compound  space group  case  method  remark  result
Cs3RbSe2  No. 115  -  DFT-PBEsol  -  mean electron effective mass 0.32 electron masses
VInAsF6  No. 143  on the lattice of VInSbF6  DFT-r2SCAN  without LO-TO splitting  highest zone-center phonon frequency 562 cm⁻¹
Sn4GeSi3  Cm  -  DFT-PBEsol  -  volume 27.3 Å³ per atom
SnGeSi6  No. 8  -  GFN1-xTB (tight binding)  -  volume 23.2 Å³ per atom
Ag2ZnPbSe4  No. 82  -  SevenNet-0 (machine-learned potential)  -  formation energy -0.28 eV per atom
ZnInAlSe4  No. 82  -  DFT (LDA)  -  volume 24.5 Å³ per atom
W2IrPt  No. 139  -  DFT-PBEsol  -  elastic constant C13 225.4 GPa; elastic constant C33 584.7 GPa; elastic constant C44 233.7 GPa; Drude plasma energy (mean over directions) 6.536 eV; Drude plasma energy (in the basal plane) 7.040 eV; Drude plasma energy (along c) 5.386 eV
HgSnGaF6  P3  -  DFT (LDA)  -  density of states within about 0.2 eV of the Fermi level 0.356 states/eV per atom
RbCa2Cl5  Immm  -  DFT-HSE06  -  calculated smallest direct gap 6.213 eV
AgTaSe3  No. 63  on the lattice of AgTaS3  BEEF-vdW  -  density of states within about 0.2 eV of the Fermi level 0.103 states/eV per atom
WPt3  No. 221  -  DFT-r2SCAN  -  calculated band gap 0.00 eV
Ni4PdPt3  No. 139  -  PET-OMat-S (machine-learned potential)  -  volume 13.3 Å³ per atom